Computed values

Within HSE06, the neutral titanium vacancy (site 2 of 2) in Ti3VO8 in No. 71 (36-atom cell, chemical potentials of the pure elements) (remark: doubtful: it includes the strain energy of another functional's geometry) is found to have a defect formation enthalpy ΔHf of 12.41 eV.

A silver-for-germanium substitution in eulytine-type Bi4Ge3O12 (1 in every 6 substituted) was studied in r²SCAN, where its substitution energy equals 7.89 eV.

Within GGA-PBEsol, a manganese-for-indium substitution in delafossite AgInO2 in No. 166 (1 in every 7 substituted) is found to have a total magnetic moment per cell of 3.926 μ_B and a largest single-site spin moment (m_max) of 3.296 μ_B.

BaHBr2 in No. 6 was studied in GGA-PBEsol, where its Hill shear modulus equals 6.69 GPa, its E_VRH equals 17.93 GPa, its VRH Poisson's ratio equals 0.339, its vL (polycrystal) equals 2.548 km s⁻¹, its polycrystalline shear wave velocity equals 1.256 km s⁻¹ and its Debye characteristic temperature from elastic data equals 136.4 K.